Calculated properties

Pb4SnSe3Te2 [R3m]; GFN1-xTB (tight binding); isotropic shear modulus μ (Hill approximation) 48.69 GPa; Young's modulus (Voigt–Reuss–Hill average) 125.2 GPa; single-crystal elastic constant C11 165.3 GPa; single-crystal elastic constant C12 42.25 GPa; single-crystal elastic constant C13 85.91 GPa; single-crystal elastic constant C33 117.6 GPa
rock-salt cesium iodide; DFT (r2SCAN); isotropic shear modulus μ (Hill approximation) 4.37 GPa; Young's modulus (Voigt–Reuss–Hill average) 11.39 GPa; energy relative to the CsCl-type phase 4.17 meV/atom; Hill-averaged Poisson ratio 0.303; isotropic aggregate V_P 2.059 km/s; vs expt.: CsI (CsCl type, Pm-3m): shear modulus 7.28 GPa (295 K, Hill average of measured single-crystal constants, ultrasonic pulse), Poisson's ratio 0.26, longitudinal speed of sound 2.225 km/s (286 K, Hill average of single-crystal elastic constants, ultrasonic pulse); CsI (cubic, Pm-3m): Young's modulus 18 GPa (polycrystal, 293 K)
MgAgGaSe2S [P1]; PET-OMat-S (machine-learned potential); isotropic shear modulus μ (Hill approximation) 17.12 GPa; Young's modulus (Voigt–Reuss–Hill average) 46.05 GPa; highest zone-center phonon frequency of the computed cell 357.4 cm^-1; energy of mixing ΔE_mix (reference states: MgAgGaSe3 and MgAgGaS3, both in space group Cm) -4.385 meV/atom; Hill-averaged Poisson ratio 0.345; isotropic aggregate V_P 4.077 km/s
CdSnAsBi [I2_12_12_1]; DFT-PBEsol; isotropic shear modulus μ (Hill approximation) 15.59 GPa; Young's modulus (Voigt–Reuss–Hill average) 41.67 GPa; highest zone-center phonon frequency of the computed cell 198.2 cm^-1; Hill-averaged Poisson ratio 0.336; isotropic aggregate V_P 3.086 km/s; S-wave velocity of the polycrystalline material 1.533 km/s
ScAgTe2 [P-3m1]; PET-OMAD-S (machine-learned potential); isotropic shear modulus μ (Hill approximation) 24.36 GPa; Young's modulus (Voigt–Reuss–Hill average) 64.10 GPa; single-crystal elastic constant C11 90.18 GPa; single-crystal elastic constant C12 39.63 GPa; single-crystal elastic constant C13 44.02 GPa; single-crystal elastic constant C33 85.95 GPa
strontium hexafluorozirconate [Fm-3m]; PET-MAD-S 1.6 (machine-learned potential); isotropic shear modulus μ (Hill approximation) 16.01 GPa; Young's modulus (Voigt–Reuss–Hill average) 43.56 GPa; single-crystal elastic constant C11 137.3 GPa; single-crystal elastic constant C12 9.63 GPa; single-crystal elastic constant C44 2.92 GPa; Hill-averaged Poisson ratio 0.361
Rb2AuCuSe2 [C2/m]; PET-OMAD-S (machine-learned potential); isotropic shear modulus μ (Hill approximation) 7.56 GPa; Young's modulus (Voigt–Reuss–Hill average) 19.69 GPa; Hill-averaged Poisson ratio 0.302; isotropic aggregate V_P 2.338 km/s; S-wave velocity of the polycrystalline material 1.244 km/s; Debye temperature from elastic constants 128.5 K
KSeO2Cl [P2_1/m]; DFT-PBEsol; isotropic shear modulus μ (Hill approximation) 3.93 GPa; Young's modulus (Voigt–Reuss–Hill average) 10.55 GPa; Hill-averaged Poisson ratio 0.341; isotropic aggregate V_P 2.446 km/s; S-wave velocity of the polycrystalline material 1.201 km/s
SrPbSe2 [R-3m]; PET-OMat-S (machine-learned potential); isotropic shear modulus μ (Hill approximation) 25.48 GPa; Young's modulus (Voigt–Reuss–Hill average) 63.84 GPa; single-crystal elastic constant C11 73.52 GPa; single-crystal elastic constant C12 22.44 GPa; single-crystal elastic constant C13 31.94 GPa; single-crystal elastic constant C33 68.10 GPa
BaSrAlTaO6 [F-43m]; PET-OMat-S (machine-learned potential); isotropic shear modulus μ (Hill approximation) 97.61 GPa; Young's modulus (Voigt–Reuss–Hill average) 244.4 GPa; highest zone-center phonon frequency of the computed cell 786.8 cm^-1; Hill-averaged Poisson ratio 0.252; isotropic aggregate V_P 6.503 km/s; S-wave velocity of the polycrystalline material 3.745 km/s
TiAuAl [F-43m]; PET-MAD-S 1.6 (machine-learned potential); isotropic shear modulus μ (Hill approximation) 39.79 GPa; Young's modulus (Voigt–Reuss–Hill average) 108.3 GPa; single-crystal elastic constant C11 166.3 GPa; single-crystal elastic constant C12 111.2 GPa; single-crystal elastic constant C44 50.90 GPa; Hill-averaged Poisson ratio 0.361
Be3CdSe2Te2 [C2]; SevenNet-0 (machine-learned potential); isotropic shear modulus μ (Hill approximation) 20.21 GPa; Young's modulus (Voigt–Reuss–Hill average) 54.08 GPa; highest zone-center phonon frequency of the computed cell 488.6 cm^-1; energy of mixing ΔE_mix (reference states: Be2SeTe and Cd2SeTe, both in space group I-42d) 47.34 meV/atom; Hill-averaged Poisson ratio 0.338; isotropic aggregate V_P 4.042 km/s
HgCdSSe [P63mc]; Stillinger-Weber (force field); isotropic shear modulus μ (Hill approximation) 27.86 GPa; Young's modulus (Voigt–Reuss–Hill average) 72.26 GPa; single-crystal elastic constant C11 99.71 GPa; single-crystal elastic constant C12 42.77 GPa; single-crystal elastic constant C13 37.00 GPa; single-crystal elastic constant C33 101.2 GPa
AuCuF6 [R-3]; DFT-PBEsol; isotropic shear modulus μ (Hill approximation) 19.00 GPa; Young's modulus (Voigt–Reuss–Hill average) 45.72 GPa; single-crystal elastic constant C11 46.51 GPa; single-crystal elastic constant C12 -0.57 GPa; single-crystal elastic constant C13 24.47 GPa; single-crystal elastic constant C33 66.29 GPa
FrAgCu2TeSe [Cm], 1 + 1 superlattice; PET-MAD-S 1.6+D3(BJ) (machine-learned potential) (remark: doubtful: it relaxed to a cell whose proportions differ from the given one's by over 8%); isotropic shear modulus μ (Hill approximation) 7.21 GPa; Young's modulus (Voigt–Reuss–Hill average) 19.23 GPa; highest zone-center phonon frequency of the computed cell 297.4 cm^-1; Hill-averaged Poisson ratio 0.334; isotropic aggregate V_P 2.270 km/s; S-wave velocity of the polycrystalline material 1.135 km/s
Mn3Ga2Al [Cmmm]; hybrid DFT (HSE06) (remark: doubtful); isotropic shear modulus μ (Hill approximation) 39.33 GPa; Young's modulus (Voigt–Reuss–Hill average) 98.28 GPa; Hill-averaged Poisson ratio 0.249; isotropic aggregate V_P 4.548 km/s; S-wave velocity of the polycrystalline material 2.628 km/s; Debye temperature from elastic constants 344.0 K